Computed values

rhombohedral Ba₃Te (R3̄m, rhombohedral)
functional: r2SCAN+rVV10
electronic density of states N(EF) with SO coupling: 0.88 per eV per atom

tetragonal Ba₂BiCoO₆ (I4/mmm, tetragonal)
functional: r2SCAN+U
absolute local spin moment on Co including SOC: 2.86 μB

hexagonal Ba₂Sr₃InGa₅ (P6̄m2, hexagonal)
functional: r2SCAN meta-GGA
volume per atom: 29.4 Å³/atom

BaAuZn2Sn (I4mm)
functional: r2SCAN meta-GGA
perceptual lightness L*: 80
a* (CIELAB colour): -1
CIELAB b* (+ yellow, − blue): 2
CIELAB chroma C*: 3

MgTaNi14 (P4/mmm)
functional: r2SCAN meta-GGA
density of states at the Fermi level: 0.91 per eV per atom

NaW2O2Br6 (Imm2)
functional: r2SCAN+U+rVV10
absolute local spin moment on W including SOC: 0.65 μB
absolute local spin moment on O including SOC: 0.14 μB

AlGe (P-1)
functional: r2SCAN meta-GGA
spectral reflectance R(λ) at 450 nm: 56 %
spectral reflectance R(λ) at 550 nm: 55 %
spectral reflectance R(λ) at 633 nm: 55 %
spectral reflectance R(λ) at 650 nm: 54 %

orthorhombic K₃Yb(BO₃)₂ (Pnnm, orthorhombic)
functional: r2SCAN shifted to the HSE06 gap
direct absorption onset at α = 1 μm⁻¹: 4.23 eV
calculated offset of the absorption onset above the band gap: 0.04 eV
direct absorption onset at α = 10 μm⁻¹: 5.48 eV
direct absorption coefficient at 589 nm: 0.00 per μm
ideal solar cell efficiency η (thickness L = 0.5 μm, direct absorption): 0.0 %

rhombohedral Ag₄InF₈ (R3̄m, rhombohedral)
functional: r2SCAN meta-GGA
avg. Bader charge (Ag): 0.90 e
avg. Bader charge (In): 2.17 e
avg. Bader charge (F): -0.72 e

tetragonal Mg₂NbRh₄In (P4/mmm, tetragonal)
functional: r2SCAN meta-GGA
Mg–Rh nearest-neighbor distance: 2.68 Å
Nb–Rh nearest-neighbor distance: 2.68 Å
Rh–In nearest-neighbor distance: 2.75 Å

SrMgGa2 (Pnma)
functional: r2SCAN meta-GGA
maximum ρλ over the transport axes: 43.1 ×10⁻¹⁶ Ω m²

monoclinic AcIrH₄ (C2/c, monoclinic)
functional: r2SCAN meta-GGA
conduction-band effective mass at 8° from [101̄]: 0.20 m_e
me* along b: 0.35 m_e
conduction-band effective mass at 4° from [101]: 1.1 m_e

tetragonal NbPd₂Ag (P4/mmm, tetragonal)
functional: r2SCAN meta-GGA
Nb 4d PDOS at EF (states/eV/Nb atom): 1.13
Pd 4d PDOS at EF (states/eV/Pd atom): 0.28
Ag 4d PDOS at EF (states/eV/Ag atom): 0.065

orthorhombic CaPtAg (Imma, orthorhombic)
functional: r2SCAN meta-GGA
width of the energy range where the principal components of Re ε differ in sign: 0.00 eV
average interband ε₂ between 800 and 2500 nm: 37

cubic CaAg₆O₈ (Fm3̄m, cubic)
functional: r2SCAN meta-GGA
elastic stiffness C11: 136 GPa
elastic stiffness C12: 96.5 GPa
elastic stiffness C44: 25.9 GPa

rhombohedral Sr₂Mn(BO₃)₂ (R3̄m, rhombohedral)
functional: r2SCAN+U
avg. Bader charge (Sr): 1.64 e
avg. Bader charge (Mn): 1.57 e
avg. Bader charge (B): 2.39 e
avg. Bader charge (O): -1.61 e

tetragonal Ba₂RuAgN (P4/mmm, tetragonal)
functional: r2SCAN+rVV10
Drude plasma energy ħΩ_p: 4.05 eV
Fermi velocity vF (rms): 6.15 ×10⁵ m/s
bulk resistivity × electron mean free path: 19.5 ×10⁻¹⁶ Ω m²
min. plasma freq.: 2.49 eV
ωp,max: 6.07 eV
resistivity × MFP along the best axis: 9.38 ×10⁻¹⁶ Ω m²

orthorhombic GeH₂SI₂ (Cmc2₁, orthorhombic)
functional: r2SCAN+rVV10 shifted to the HSE06 gap
a-axis refractive index at 589 nm: 2.47
index of refraction along b at a wavelength of 589 nm: 3.28
index of refraction along c at a wavelength of 589 nm: 2.53

orthorhombic Zr₃AuO (Cmcm, orthorhombic)
functional: r2SCAN meta-GGA
spectral reflectance R(λ) at 450 nm: 53 %
spectral reflectance R(λ) at 550 nm: 57 %
spectral reflectance R(λ) at 633 nm: 56 %
spectral reflectance R(λ) at 650 nm: 57 %

cubic K₆MnF₈ (Fm3̄m, cubic)
functional: HSE06 hybrid DFT
calculated energy band gap: 4.55 eV

tetragonal Hf₅Co₄Pt (P4/mmm, tetragonal)
functional: r2SCAN meta-GGA
density of states at the Fermi level: 0.55 per eV per atom

orthorhombic MgZn₃O₄ (Pmn2₁, orthorhombic)
functional: r2SCAN meta-GGA
magnesium electric field gradient (Vzz): 0.30 ×10²¹ V/m²
asymmetry parameter η of the Mg EFG tensor: 0.16
absolute value of the nuclear quadrupole coupling constant of magnesium: 1.42 MHz
highest NQR transition frequency for Mg: 0.425 MHz

monoclinic C₁₄H₈N₆Ni₂ (C2/c, monoclinic)
functional: r2SCAN+rVV10
ΔEf: 0.08 eV atom⁻¹

K3Ho2ErSe6 (C2/m)
functional: r2SCAN+rVV10
remark: 4f levels left out
E above hull: 0.0 meV/atom
density: 5.37 g/cc